Relaxed structures from a DFT study of these cases:
- C on Ga's site with added H near the interface of Al2O3 on cation-terminated In0.5Ga0.5As(001)
- C on Ga's site near the interface of Al2O3 on cation-terminated In0.5Ga0.5As(001)

They can include metastable forms and reference structures, such as a clean host or a free molecule. Learned potentials proposed many of the starting structures, and made any amorphous part.

A periodic cell (Al58As48CGa27H3In28O98, charge -2), relaxed in HSE06:
263
Lattice="11.849 0 0 0 11.7451 0 0.4268 0.5867 31.418" pbc="T T T"
In 6.514 5.643 0.034
In 0.492 0.105 0.089
Ga 9.083 3.137 0.078
O 7.862 10.583 0.127
Ga 2.672 3.307 0.238
In 11.416 6.611 0.273
In 6.138 0.057 0.465
Ga 8.965 9.268 0.843
Ga 2.924 9.169 0.851
As 4.4 4.729 1.507
As 7.649 1.814 1.642
As 10.263 4.704 1.646
As 1.692 1.675 1.83
As 1.549 7.468 1.807
As 7.534 7.463 1.753
As 10.556 10.765 1.87
As 4.439 10.624 2.01
In 0.052 3.219 3.125
In 5.936 3.265 3.081
Ga 9.027 0.366 3.205
Ga 3.111 6.079 3.173
Ga 8.9 6.071 3.244
In 6.017 8.967 3.298
In 0.095 9.109 3.312
Ga 3.02 0.346 3.399
As 1.698 4.638 4.612
As 7.649 10.556 4.612
As 4.481 1.797 4.71
As 10.318 1.824 4.688
As 7.53 4.626 4.678
As 4.347 7.583 4.705
As 10.32 7.567 4.662
As 1.693 10.542 4.777
In 6.05 0.25 6.147
Ga 3.046 3.218 6.15
In 0.113 6.119 6.12
Ga 8.983 9.087 6.117
In 11.886 0.296 6.154
Ga 8.932 3.211 6.17
In 5.985 6.135 6.16
Ga 3.044 9.071 6.216
As 7.608 1.728 7.638
As 1.653 1.756 7.585
As 4.396 4.674 7.617
As 10.345 4.657 7.576
As 1.67 7.593 7.625
As 7.59 7.648 7.562
As 4.429 10.548 7.616
As 10.336 10.529 7.61
Ga 8.982 6.168 8.994
Ga 8.98 0.249 9.111
Ga 3.004 0.269 9.051
In 6.008 3.225 9.1
In 11.901 3.18 9.11
Ga 3.041 6.131 9.097
In 6.023 9.091 9.108
In 11.928 9.061 9.111
As 4.364 1.745 10.469
As 1.645 4.687 10.536
As 7.606 4.778 10.477
As 10.369 7.51 10.514
As 4.435 7.58 10.541
As 1.648 10.567 10.549
As 10.34 1.707 10.582
As 7.637 10.512 10.558
In 6.049 0.374 11.916
Ga 8.889 3.25 11.942
Ga 3.019 3.208 11.963
Ga 3.028 9.046 11.957
Ga 9.1 9.022 11.994
In 11.931 6.092 12.113
In 6.054 6.178 12.088
In 11.84 11.9 12.15
As 7.598 1.815 13.342
As 4.459 10.548 13.293
As 1.669 1.762 13.425
As 4.388 4.676 13.436
As 10.336 4.57 13.547
As 1.67 7.647 13.511
As 7.71 7.61 13.559
As 10.134 10.524 13.574
Ga 3.105 11.993 14.734
In 6.181 9.346 14.833
In 6.02 3.212 14.856
Ga 3.088 6.161 14.895
In 11.812 9.086 14.943
In 11.841 2.993 15.09
Ga 9.011 6.029 15.071
H 8.436 1.331 15.318
As 10.697 0.658 15.954
As 1.67 10.676 16.213
C 8.775 0.919 16.27
As 4.557 1.493 16.278
As 4.607 7.669 16.301
As 1.777 4.618 16.374
As 7.656 4.486 16.519
As 7.694 10.972 16.462
As 10.45 7.447 16.618
Ga 2.93 9.03 17.406
Ga 8.883 9.128 17.54
Ga 3.105 2.883 17.604
Ga 8.706 2.245 17.743
In 6.46 6.45 17.719
In 0.413 0.51 18.06
In 0.553 6.124 18.14
O 1.581 7.936 18.167
O 7.402 8.206 18.316
In 5.999 12.046 18.279
H 9.92 2.923 18.437
O 1.658 2.134 18.601
O 7.717 1.337 19.048
O 4.353 3.312 18.96
O 2.813 9.977 19.112
O 8.801 10.117 19.205
O 3.411 6.01 19.517
Al 1.362 8.905 19.597
O 4.335 0.667 19.651
O 0.734 4.657 19.732
Al 7.229 9.283 19.724
O 5.703 10.183 19.716
Al 4.627 4.835 19.764
O 6.102 5.854 19.756
O 11.533 9.346 19.855
O 11.695 11.769 20.022
Al 1.186 2.992 20.056
Al 10.243 10.648 20.171
Al 4.029 10.746 20.165
O 11.871 7.021 20.527
Al 4.39 2.244 20.58
Al 8.02 1.46 20.795
O 11.516 2.525 20.836
O 6.28 2.206 20.965
Al 3.149 6.811 20.989
O 2.324 8.321 20.976
O 2.626 2.956 21.096
O 9.606 0.513 21.163
Al 0.504 5.543 21.217
O 7.262 8.203 21.176
Al 6.243 6.717 21.326
O 4.795 4.054 21.373
Al 11.06 8.364 21.369
O 8.6 3.113 21.48
O 9.673 9.585 21.494
Al 11.462 0.865 21.649
O 3.219 10.633 21.835
Al 10.33 3.296 21.931
Al 6.729 3.703 21.913
O 2.168 5.669 21.991
O 4.603 6.945 21.985
O 7.374 11.944 21.986
O 4.32 1.233 22.211
O 11.004 4.923 22.211
O 6.978 5.453 22.343
O 1.282 0.945 22.419
Al 3.114 4.101 22.426
O 9.926 7.402 22.481
Al 8.534 8.571 22.498
Al 2.196 9.259 22.477
Al 6.006 1.129 22.623
O 0.387 9.073 22.555
Al 9.024 11.499 22.826
Al 2.902 12.123 22.842
O 10.907 11.48 23.084
O 11.04 2.357 23.267
O 6.569 2.73 23.381
Al 10.334 6.029 23.468
O 1.653 3.763 23.619
O 2.921 8.113 23.645
O 4.196 4.777 23.694
O 8.571 9.973 23.688
Al 1.073 2.087 23.799
Al 3.848 6.578 23.779
O 7.628 7.699 23.836
Al 11.852 10.246 23.835
O 8.878 1.174 23.976
Al 7.351 5.989 24.018
O 1.83 10.344 24.096
O 9.007 5.183 24.237
O 6.191 0.497 24.405
O 2.826 1.294 24.389
O 11.786 6.367 24.445
Al 7.373 1.791 24.603
Al 1.223 5.119 24.727
O 5.283 6.824 24.76
Al 10.347 1.696 24.907
Al 8.196 8.948 25.1
Al 2.43 8.984 25.101
Al 5.072 4.718 25.244
O 6.84 4.827 25.243
O 11.057 9.565 25.249
O 12.123 1.495 25.251
O 2.665 5.946 25.26
O 6.374 9.566 25.41
O 9.497 7.582 25.562
Al 8.566 4.16 25.72
Al 11.427 7.778 25.702
O 10.261 3.373 25.807
Al 3.735 1.498 25.894
Al 5.416 8.177 25.903
Al 6.115 11.252 25.872
O 4.65 3.076 25.97
O 7.86 2.542 26.064
O 1.273 8.317 26.217
O 3.751 8.781 26.228
O 9.785 0.519 26.3
O 1.058 4.326 26.315
O 4.619 11.845 26.566
O 8.62 9.717 26.69
Al 10.314 10.521 26.693
Al 0.78 1.07 26.843
O 4.555 5.393 26.918
Al 2.645 5.127 27.015
O 2.431 1.512 27.134
Al 11.452 3.675 27.097
O 11.161 6.583 27.056
Al 9.398 6.672 27.06
O 6.59 7.496 27.093
O 12.135 11.196 27.059
O 6.988 12.072 27.226
O 8.733 5.072 27.259
Al 8.492 1.317 27.384
Al 2.627 8.11 27.598
Al 4.873 3.697 27.732
O 11.586 2.08 27.882
O 1.945 6.47 27.987
Al 7.655 8.862 28.029
Al 5.616 6.359 28.137
O 3.125 3.837 28.209
O 10.853 9.475 28.206
Al 12.135 6.218 28.447
O 4.187 7.583 28.413
Al 5.444 12.151 28.359
O 4.936 2.13 28.472
O 8.757 2.704 28.532
O 6.272 4.648 28.483
O 8.885 7.488 28.468
O 6.09 9.723 28.452
Al 0.402 10.424 28.605
Al 8.009 4.254 28.723
O 11.772 4.508 28.689
O 1.996 9.548 28.681
Al 3.108 1.984 28.766
O 9.267 12.1 28.855
Al 10.641 1.382 29.247
O 3.745 11.931 29.152
Al 5.219 8.583 29.429
Al 10.015 8.497 29.45
O 8.475 9.54 29.494
O 11.468 7.208 29.673
O 11.803 11.763 29.725
O 6.194 7.13 29.759
Al 3.058 10.499 29.757
Al 8.087 11.188 29.783
O 6.534 12.056 29.837
O 1.732 2.136 29.911
Al 0.652 3.539 30.021
O 8.319 4.774 30.438
O 10.902 2.681 30.556
O 4.201 9.398 30.577
H 4.128 3.23 30.676
O 1.506 4.648 31.062
O 10.446 8.798 31.176
O 2.167 10.791 31.239

A periodic cell (Al58As48CGa27H3In28O98, charge +1, net moment 1 μB), relaxed in HSE06:
263
Lattice="11.849 0 0 0 11.7451 0 0.4268 0.5867 31.418" pbc="T T T"
In 6.5 5.613 0.028
In 0.47 0.098 0.06
Ga 9.079 3.12 0.092
O 7.862 10.569 0.123
Ga 2.648 3.285 0.234
In 11.416 6.58 0.272
In 6.134 0.028 0.466
Ga 2.902 9.147 0.838
Ga 8.955 9.246 0.835
As 4.392 4.692 1.525
As 7.651 1.774 1.664
As 10.262 4.678 1.663
As 1.678 1.638 1.828
As 1.543 7.439 1.821
As 7.528 7.43 1.755
As 10.548 10.739 1.877
As 4.432 10.583 2.011
In 0.045 3.178 3.124
In 5.931 3.219 3.079
Ga 9.024 0.319 3.226
Ga 3.104 6.043 3.18
Ga 8.887 6.031 3.243
In 5.996 8.914 3.292
In 0.075 9.074 3.307
Ga 3.008 0.302 3.388
As 1.695 4.585 4.634
As 7.64 10.479 4.635
As 4.472 1.745 4.716
As 10.323 1.784 4.722
As 7.528 4.573 4.694
As 4.343 7.535 4.741
As 10.309 7.519 4.675
As 1.683 10.495 4.787
In 6.032 0.18 6.125
In 0.101 6.069 6.109
Ga 8.961 8.998 6.137
In 11.895 0.248 6.163
Ga 3.05 3.159 6.154
Ga 8.928 3.169 6.184
In 5.98 6.065 6.166
Ga 3.02 9.02 6.222
As 1.684 1.687 7.63
As 7.586 1.66 7.637
As 10.344 4.622 7.62
As 7.594 7.525 7.632
As 4.417 10.492 7.636
As 10.321 10.468 7.611
As 4.4 4.604 7.654
As 1.653 7.527 7.651
Ga 3.036 0.206 9.095
Ga 8.952 0.174 9.069
In 6.005 3.134 9.108
In 11.935 3.152 9.085
Ga 3.032 6.063 9.097
Ga 8.981 6.057 9.101
In 5.966 8.971 9.075
In 11.891 8.995 9.093
As 10.353 1.631 10.522
As 7.57 10.434 10.519
As 4.403 1.679 10.583
As 1.658 4.63 10.583
As 7.64 4.556 10.603
As 4.413 7.485 10.584
As 10.33 7.515 10.607
As 1.646 10.465 10.554
Ga 9.022 3.038 12.041
Ga 3.027 3.163 12.019
Ga 8.876 8.947 12
Ga 2.986 8.95 11.972
In 5.992 11.896 11.982
In 11.894 11.916 12.034
In 6.059 6.049 12.053
In 11.928 6.058 12.099
As 4.375 10.406 13.379
As 7.741 1.418 13.517
As 1.613 1.716 13.461
As 4.495 4.543 13.5
As 10.128 10.507 13.456
As 10.353 4.528 13.563
As 7.603 7.514 13.601
As 1.616 7.607 13.57
C 8.904 11.758 14.49
Ga 3.023 11.921 14.733
Ga 3.183 6.153 14.888
In 6.101 9.233 14.949
H 9.621 0.639 15.027
In 6.038 2.957 14.993
Ga 9.035 6.012 15.036
In 11.664 8.972 15.04
In 11.959 3.136 15.091
As 7.791 10.997 16.022
As 1.495 10.645 16.187
As 4.497 1.315 16.321
As 1.982 4.551 16.317
As 4.496 7.686 16.398
As 7.578 4.539 16.52
As 10.358 7.37 16.693
As 10.845 1.848 17.14
Ga 2.783 9.068 17.509
Ga 8.795 9.221 17.471
Ga 8.617 2.583 17.65
Ga 3.194 2.82 17.66
In 6.364 6.527 17.801
H 11.2 3.019 18.044
In 0.644 5.979 17.951
O 1.496 7.883 18.22
O 7.348 8.285 18.285
In 6.03 12.064 18.359
In 1.154 11.807 18.509
O 1.765 2.08 18.67
O 7.848 1.556 18.93
O 4.425 3.341 18.953
O 2.732 10.247 19.028
O 8.72 10.219 19.13
O 3.451 6.048 19.516
O 4.298 0.724 19.673
O 0.73 4.717 19.699
Al 7.197 9.328 19.739
Al 4.645 4.854 19.794
O 6.13 5.867 19.779
Al 0.995 8.47 19.768
O 11.315 9.31 19.802
O 5.641 10.165 19.765
Al 1.205 3.028 20.061
O 11.77 11.709 20.132
Al 10.178 10.729 20.15
Al 4.007 10.796 20.188
Al 4.421 2.28 20.616
O 11.927 7.148 20.635
Al 8.065 1.528 20.752
O 11.522 2.566 20.794
O 6.322 2.227 20.909
O 2.371 8.394 20.893
Al 3.194 6.864 20.993
O 9.633 0.571 21.091
O 2.646 3.024 21.088
Al 0.525 5.589 21.221
O 7.254 8.23 21.164
O 8.63 3.17 21.432
O 4.825 4.061 21.383
Al 6.257 6.74 21.36
Al 10.92 8.471 21.443
O 9.553 9.707 21.507
Al 11.474 0.918 21.697
O 3.217 10.678 21.835
Al 10.35 3.347 21.918
Al 6.753 3.723 21.907
O 7.403 11.958 21.903
O 2.183 5.712 21.954
O 4.624 6.978 21.994
O 4.354 1.261 22.214
O 10.993 4.995 22.17
O 6.99 5.469 22.349
O 1.309 1.001 22.414
Al 3.11 4.143 22.445
Al 2.185 9.306 22.443
O 9.864 7.465 22.479
Al 8.448 8.627 22.532
O 0.363 9.162 22.486
Al 6.046 1.119 22.611
Al 9.024 11.492 22.796
Al 2.922 12.166 22.852
O 10.896 11.508 23.073
O 11.056 2.365 23.217
O 6.601 2.723 23.348
Al 10.309 6.083 23.471
O 1.636 3.815 23.602
O 2.889 8.13 23.602
O 4.195 4.806 23.696
O 8.534 10.006 23.717
Al 1.105 2.123 23.816
Al 3.833 6.607 23.819
O 7.591 7.721 23.841
Al 11.855 10.292 23.841
O 8.885 1.196 23.923
Al 7.334 6.008 24.036
O 1.825 10.366 24.073
O 9 5.204 24.221
O 6.224 0.485 24.372
O 2.832 1.346 24.383
O 11.778 6.409 24.416
Al 7.389 1.794 24.595
Al 1.208 5.161 24.735
O 5.284 6.838 24.773
Al 10.346 1.698 24.885
Al 2.421 8.999 25.08
Al 8.178 8.963 25.129
O 12.122 1.498 25.23
O 6.841 4.822 25.237
O 11.046 9.581 25.226
Al 5.074 4.722 25.251
O 2.657 5.984 25.251
O 6.368 9.572 25.425
O 9.486 7.586 25.549
Al 8.575 4.163 25.707
Al 11.42 7.805 25.706
O 10.272 3.383 25.765
Al 3.73 1.516 25.906
Al 5.411 8.187 25.931
Al 6.108 11.262 25.859
O 4.654 3.083 25.964
O 7.871 2.544 26.055
O 1.265 8.338 26.198
O 3.74 8.796 26.202
O 9.773 0.522 26.263
O 1.057 4.344 26.304
O 4.609 11.854 26.54
O 8.622 9.719 26.707
Al 10.306 10.531 26.699
Al 0.765 1.078 26.838
O 4.554 5.395 26.916
Al 2.646 5.137 27.024
O 11.162 6.592 27.041
O 12.113 11.205 27.05
O 2.417 1.518 27.13
Al 11.444 3.688 27.083
Al 9.398 6.672 27.054
O 6.608 7.492 27.092
O 6.974 12.082 27.211
O 8.754 5.059 27.251
Al 8.49 1.302 27.365
Al 2.623 8.128 27.583
Al 4.875 3.698 27.733
O 11.57 2.093 27.864
O 1.944 6.486 27.977
Al 7.665 8.851 28.046
Al 5.628 6.353 28.131
O 3.124 3.841 28.207
O 10.856 9.466 28.202
Al 12.134 6.225 28.436
O 4.199 7.599 28.374
Al 5.441 12.154 28.358
O 4.928 2.128 28.465
O 8.815 2.686 28.524
O 6.292 4.636 28.463
O 8.891 7.475 28.471
O 6.105 9.716 28.468
Al 0.39 10.438 28.602
Al 8.03 4.234 28.717
O 11.774 4.514 28.678
O 1.988 9.56 28.665
Al 3.1 1.985 28.765
O 9.252 12.072 28.819
O 3.743 11.929 29.146
Al 10.584 1.419 29.22
Al 5.214 8.575 29.429
Al 10.025 8.485 29.455
O 8.485 9.521 29.512
O 11.47 7.197 29.675
Al 3.051 10.497 29.749
O 11.771 11.785 29.709
O 6.174 7.108 29.763
Al 8.082 11.171 29.775
O 6.536 12.057 29.835
O 1.727 2.143 29.913
Al 0.638 3.541 30.015
O 8.311 4.74 30.444
O 10.888 2.686 30.555
O 4.184 9.385 30.571
H 4.123 3.23 30.681
O 1.484 4.639 31.078
O 10.448 8.772 31.19
O 2.152 10.781 31.231

A periodic cell (Al58As48Ga28H2In28O98), relaxed in r2SCAN:
262
Lattice="11.849 0 0 0 11.7451 0 0.4268 0.5867 31.418" pbc="T T T"
In 6.552 5.624 0.03
In 0.469 0.115 0.063
Ga 9.118 3.136 0.11
O 7.911 10.609 0.129
Ga 2.678 3.311 0.237
In 11.461 6.607 0.277
In 6.164 0.07 0.46
Ga 9.005 9.284 0.848
Ga 2.928 9.181 0.872
As 4.411 4.735 1.516
As 7.681 1.815 1.67
As 10.291 4.713 1.664
As 7.57 7.471 1.742
As 1.712 1.665 1.822
As 1.579 7.467 1.836
As 10.579 10.78 1.894
As 4.459 10.634 2.009
In 0.09 3.22 3.12
In 5.959 3.275 3.085
Ga 9.058 0.369 3.234
Ga 3.146 6.082 3.19
Ga 8.921 6.081 3.243
In 6.039 8.965 3.282
In 0.118 9.117 3.323
Ga 3.045 0.354 3.394
As 1.736 4.631 4.631
As 7.68 10.536 4.625
As 4.503 1.798 4.719
As 10.359 1.84 4.716
As 7.565 4.635 4.693
As 4.381 7.591 4.731
As 10.337 7.57 4.678
As 1.731 10.548 4.791
In 6.082 0.243 6.129
In 0.141 6.12 6.111
Ga 9.003 9.073 6.135
In 0.089 0.309 6.167
Ga 3.086 3.217 6.16
Ga 8.975 3.235 6.178
In 6.024 6.14 6.176
Ga 3.075 9.081 6.224
As 7.649 1.727 7.623
As 1.723 1.754 7.631
As 4.435 4.668 7.642
As 10.377 4.684 7.618
As 1.701 7.589 7.63
As 7.633 7.628 7.624
As 10.358 10.539 7.611
As 4.47 10.554 7.634
Ga 3.092 0.277 9.084
Ga 9.014 0.267 9.083
In 6.058 3.2 9.088
In 11.961 3.206 9.107
Ga 3.074 6.134 9.086
Ga 9.022 6.16 9.073
In 6.041 9.083 9.121
In 11.938 9.054 9.084
As 7.674 4.681 10.537
As 1.7 10.535 10.515
As 4.472 1.734 10.554
As 10.38 1.712 10.573
As 1.703 4.702 10.562
As 4.452 7.565 10.558
As 10.373 7.585 10.589
As 7.653 10.562 10.558
Ga 3.039 9.038 11.949
In 6.107 0.315 12.047
Ga 3.103 3.235 11.963
Ga 9.034 3.223 12.017
In 6.092 6.131 12.04
Ga 8.99 9.073 12.011
In 11.961 11.954 12.042
In 11.96 6.116 12.098
As 4.453 10.481 13.335
As 1.745 1.763 13.385
As 7.659 1.846 13.523
As 4.475 4.655 13.478
As 7.675 7.611 13.517
As 1.684 7.655 13.534
As 10.308 10.52 13.515
As 10.382 4.626 13.581
Ga 3.141 11.996 14.713
Ga 3.128 6.161 14.881
In 5.995 9.084 14.898
Ga 9.004 0.362 14.983
In 12.006 3.091 14.991
Ga 8.984 6.116 15.037
In 11.795 8.993 15.036
In 6.073 3.289 15.086
As 1.669 10.658 16.159
As 4.55 1.452 16.299
As 1.898 4.572 16.323
As 7.478 10.69 16.316
As 4.456 7.594 16.441
As 10.831 1.262 16.516
As 7.763 4.664 16.592
As 10.4 7.434 16.668
Ga 7.998 1.967 17.276
H 10.136 2.377 17.312
Ga 2.799 9.022 17.491
Ga 3.13 2.846 17.628
Ga 8.78 9.095 17.577
In 6.41 6.482 17.772
In 0.567 6.011 17.979
O 1.495 7.876 18.206
In 5.916 11.939 18.3
O 7.361 8.182 18.431
In 1.02 11.847 18.387
O 1.671 2.109 18.608
O 4.377 3.309 18.946
O 7.73 1.184 18.991
O 2.587 10.119 19.108
O 8.711 10.158 19.199
O 3.412 6.014 19.516
O 4.224 0.663 19.639
O 0.695 4.71 19.693
Al 1.093 8.587 19.742
O 5.597 10.166 19.692
Al 4.624 4.831 19.774
O 6.099 5.844 19.791
Al 7.17 9.309 19.789
O 11.345 9.329 19.816
Al 1.154 3.021 20.035
O 11.725 11.74 20.09
Al 3.916 10.742 20.181
Al 10.165 10.709 20.163
Al 4.377 2.242 20.584
O 11.976 7.169 20.611
Al 8.007 1.441 20.746
O 11.482 2.55 20.784
O 6.278 2.189 20.907
O 2.395 8.362 20.948
Al 3.178 6.821 21
O 9.606 0.537 21.131
O 2.6 2.987 21.067
Al 0.512 5.595 21.205
O 7.206 8.24 21.231
O 8.583 3.117 21.424
O 4.785 4.033 21.372
Al 6.237 6.715 21.362
Al 10.951 8.451 21.43
O 9.577 9.685 21.544
Al 11.446 0.908 21.69
Al 10.309 3.331 21.898
Al 6.734 3.691 21.888
O 3.202 10.646 21.857
O 7.357 11.903 21.934
O 2.166 5.68 21.969
O 4.605 6.941 22.015
O 4.313 1.239 22.195
O 10.979 4.977 22.151
O 1.282 0.97 22.415
Al 3.099 4.104 22.43
O 6.976 5.441 22.352
O 9.876 7.439 22.475
O 0.366 9.149 22.513
Al 2.187 9.269 22.482
Al 6.004 1.099 22.609
Al 8.461 8.605 22.551
Al 9.005 11.469 22.815
Al 2.896 12.138 22.857
O 10.882 11.507 23.112
O 11.029 2.357 23.212
O 6.561 2.71 23.349
Al 10.313 6.052 23.46
O 1.626 3.786 23.605
O 4.182 4.766 23.701
O 2.889 8.11 23.65
O 8.53 9.986 23.747
Al 1.083 2.102 23.81
Al 3.826 6.573 23.819
O 8.846 1.184 23.933
O 7.605 7.689 23.864
Al 11.849 10.283 23.86
Al 7.333 5.977 24.033
O 1.823 10.356 24.11
O 9.002 5.175 24.219
O 6.176 0.477 24.381
O 2.822 1.326 24.385
O 11.775 6.383 24.422
Al 7.348 1.787 24.602
Al 1.204 5.129 24.738
O 5.279 6.804 24.776
Al 10.334 1.663 24.867
Al 8.172 8.934 25.148
Al 2.42 8.99 25.121
O 12.112 1.468 25.227
Al 5.072 4.689 25.249
O 6.841 4.796 25.246
O 11.04 9.556 25.242
O 2.653 5.953 25.267
O 6.356 9.543 25.423
O 9.484 7.565 25.573
Al 8.573 4.136 25.706
Al 11.418 7.778 25.716
O 10.262 3.349 25.768
Al 3.726 1.483 25.902
Al 5.406 8.155 25.929
Al 6.09 11.232 25.854
O 4.662 3.047 25.969
O 7.849 2.522 26.073
O 1.259 8.313 26.229
O 3.741 8.763 26.242
O 9.766 0.49 26.253
O 1.054 4.309 26.311
O 4.59 11.81 26.549
O 8.606 9.694 26.731
Al 10.297 10.506 26.709
Al 0.761 1.052 26.837
O 4.56 5.366 26.926
Al 2.645 5.107 27.029
O 2.414 1.495 27.132
Al 11.435 3.661 27.085
Al 9.398 6.643 27.071
O 11.163 6.558 27.051
O 6.598 7.469 27.103
O 12.115 11.177 27.06
O 6.965 12.049 27.204
O 8.759 5.026 27.258
Al 8.484 1.265 27.356
Al 2.618 8.096 27.618
Al 4.886 3.666 27.74
O 11.566 2.067 27.865
O 1.941 6.45 27.995
Al 5.626 6.327 28.149
Al 7.649 8.823 28.066
O 3.129 3.809 28.213
O 10.844 9.445 28.214
O 4.188 7.56 28.423
Al 5.439 12.105 28.362
O 4.937 2.091 28.468
O 8.843 2.647 28.541
O 6.303 4.606 28.482
Al 12.129 6.198 28.452
O 8.887 7.449 28.488
O 6.081 9.705 28.47
Al 12.227 10.42 28.622
Al 8.047 4.203 28.726
O 11.765 4.488 28.686
O 1.974 9.528 28.7
Al 3.103 1.954 28.765
O 9.258 12.027 28.799
Al 10.56 1.419 29.221
O 3.735 11.902 29.156
Al 10.02 8.468 29.472
Al 5.209 8.561 29.453
O 8.461 9.489 29.546
O 11.454 7.175 29.684
O 11.759 11.776 29.719
O 6.204 7.109 29.762
Al 3.04 10.476 29.774
Al 8.098 11.152 29.788
O 6.547 12.032 29.834
O 1.738 2.131 29.921
Al 0.653 3.534 30.022
O 8.352 4.738 30.438
O 10.908 2.674 30.572
O 4.19 9.38 30.598
H 4.144 3.262 30.678
O 1.505 4.653 31.065
O 10.497 8.818 31.186
O 2.151 10.783 31.259
